Simulation summary

At the a hydrogen-like model (on r²SCAN's band mass) level, an In dopant on a Zn site (In_{Zn}) in orthorhombic zinc germanium nitride (remark: a hydrogen-like estimate) shows a HSE06 energy separation between the deepest defect level and the nearest band edge of 0.03 eV and a dopant donor ionisation energy from the conduction-band edge calculated with HSE06 of 0.03 eV.

According to the study of a defect in HSE06 (on r²SCAN+rVV10's structures), F on O's site in PbVO3Cl in Pnma has a HSE06 energy separation between the deepest defect level and the nearest band edge of 0.94 eV and a dopant donor ionisation energy from the conduction-band edge calculated with HSE06 of 0.94 eV.

According to a hydrogen-like model (on r²SCAN's band mass), a F dopant on an O site (F_{O}) in Cd4Ta2O9 in Cc, monoclinic (remark: a hydrogen-like estimate) has a HSE06 energy separation between the deepest defect level and the nearest band edge of 0.01 eV and an E_C − E_D for F (HSE06) of 0.01 eV.

At the a hydrogen-like model (on r²SCAN's band mass) level, a La dopant on a Ca site (La_{Ca}) in CaCdO2 in I4_1/amd, tetragonal (remark: a hydrogen-like estimate) shows a HSE06 energy separation between the deepest defect level and the nearest band edge of 0.02 eV and an E_C − E_D for La (HSE06) of 0.02 eV.